Simulation summary

PBEsol predicts that monoclinic ordered BeGeP0.5As1.5 (C2) has a bulk modulus K of 79 GPa.
rVV10 gives a nanosheet of triclinic SrInBF6 (P1) (2 layers) an average distance from each atom to its closest neighbor of 1.813 angstrom, a height difference Δz between the highest and lowest atoms of 11.67 angstrom and an average layer-to-layer distance of 7.078 angstrom.
OFR2 gives monoclinic ordered AgCu2AsSe1.5S2.5 (Cm) (remark: doubtful: it includes the strain energy of another functional's geometry) an enthalpy of mixing ΔH_mix from the I-42m end members AgCu2AsS4 and AgCu2AsSe4 of 5.233 meV atom⁻¹.
optPBE-vdW predicts that the (101) surface of Nb4W5Mo (P4/mmm) (12.5 Å film) has a work function of 3.89 eV.
HSE06 gives a neutral N interstitial in MgTi4N5 (Immm) (50-atom cell) a density of states within about 0.4 eV of the Fermi energy of 0.221 states/eV per atom.
r²SCAN predicts that orthorhombic Ru3NiAl6 (0 1 0) (Amm2) (8.6 Å film) has a work function of 4.69 eV.
r²SCAN predicts that Ni-site Cu in cubic Y2NiZn (Fm-3m) (1 in 8) has a substitutional energy of 0.16 eV.
BEEF-vdW gives tetragonal Al2SnTe (I-42d) a calculated electronic band gap of 0.87 eV.
GFN1-xTB (tight binding) predicts that a neutral H interstitial in SnSi5C6 (P-4m2) (48-atom cell) has a calculated widest DOS gap near the Fermi level EF of 1.093 eV and a calculated gap between the highest occupied and lowest unoccupied levels of 0.000 eV.
r2SCAN+D3(BJ) predicts that tetragonal ScGeTaO6 (P4_2nm) has a calculated widest DOS gap near the Fermi level EF of 2.917 eV and a calculated gap between the highest occupied and lowest unoccupied levels of 2.917 eV.
PBEsol gives Cl substituting for F (next to 1 Na and 2 Y) in NaLiY2F8 (Cmcm) (1 in 16) a calculated widest DOS gap near the Fermi level EF of 6.421 eV and a calculated gap between the highest occupied and lowest unoccupied levels of 6.421 eV.
SG4 gives orthorhombic K2Ag2GeSe4 (Fddd) (remark: doubtful: it includes the strain energy of another functional's geometry) a ΔEf of -0.57 eV atom⁻¹.
r2SCAN+rVV10 gives Ge-site C (site 6 of 8) in monoclinic Ge4Si3 (Cm) (1 in 24) (remark: doubtful: the cell isn't fully relaxed) a substitutional energy of 1.77 eV.
r2SCAN+SOC gives triclinic Sc7WSi16 (P-1) (close pair) a density of states within about 0.4 eV of the Fermi energy of 0.301 states/eV per atom.
PET-OMat-S (machine-learned potential) predicts that rhombohedral Au3AgSn3 (R-3) has a bulk modulus K of 52 GPa.
PBEsol predicts that monoclinic CsAuTe2Se (C2/c) has a ΔEf of -0.41 eV atom⁻¹.
MACE-MPA-0 (machine-learned potential) gives a neutral K vacancy in triclinic K2B2Se7 (P-1) (44-atom cell, from the pure elements) an energy of formation of 2.12 eV.
PBEsol+DMFT predicts that Al-site Cd in cubic LiMoOsAl (F-43m) (1 in 8) has a largest screened d-shell local moment in the paramagnetic phase of 0.069 μ_B and a largest instantaneous d-shell magnetic moment of 1.751 μ_B.
r²SCAN gives ZrRuIn (Cmcm) a ΔEf of -0.45 eV atom⁻¹.
HSE06 gives the (311) surface of BaBi3 (Pm-3m) (9.1 Å film) (remark: doubtful) a density of states within about 0.2 eV of the Fermi energy of 0.341 states/eV per atom.
RS-DDH gives Ag substituting for Pb in α-PbO (P4/nmm) (12.5% Ag) a calculated gap between the highest occupied and lowest unoccupied levels of 1.596 eV, a total spin moment ms of the cell of 1 μ_B and a largest single-site spin moment (m_max) of 0.414 μ_B.
LC-ωPBE predicts that Cs3Li2Br5 (Cm) has a calculated widest DOS gap near the Fermi level EF of 10.55 eV and a calculated gap between the highest occupied and lowest unoccupied levels of 10.55 eV.
r²SCAN gives Pd substituting for Ir in Ca2IrNiO6 (C2/m) (1 in 4) a substitutional energy of 2.29 eV.
PET-OMat-S (machine-learned potential) predicts that tetragonal ordered NaIn0.5Ga0.5Se2 (I-4) has a ΔEf of -0.84 eV atom⁻¹.
PBEsol gives the (110) surface of Ta2Mo3 (P4/mmm) (9.0 Å film) a γ_surf of 3.02 J/m2.
r²SCAN gives tetragonal Pt2Ni3Al5 (1 0 1) (P4/mmm) (5.8 Å film) (remark: doubtful) a density of states within about 0.2 eV of the Fermi energy of 0.521 states/eV per atom.
HSE06 gives O-site S (5-fold site) in rhombohedral strontium orthovanadate (Sr3V2O8) (R-3m) (1 in 32) a substitutional energy of 2.99 eV.
r2SCAN+rVV10 gives In-site Mg in tetragonal ordered InP0.25As0.25Sb0.5 (I-42m) (1 in 16) (remark: doubtful) a substitutional energy of -0.13 eV.
r²SCAN gives tetragonal SrRhCoSi2 (1 0 0) (I-4m2) (8.0 Å film) a γ_surf of 1.52 J/m2.
TASK predicts that Ge-site Sb in orthorhombic Cs2GeP2 (Ibam) (1 in 6) has a total spin moment ms of the cell of 1.008 μ_B and a largest single-site spin moment (m_max) of 0.096 μ_B.
PET-OMat-S (machine-learned potential) gives Ta-site In in tetragonal tantalum monoarsenide (TaAs) (I4_1md) (1 in 18) a substitutional energy of 3.10 eV.
HSE06 gives rhombohedral CoSnF6 (10-10) (R-3) (4.5 Å film) a largest single-site spin moment (m_max) of 2.711 μ_B.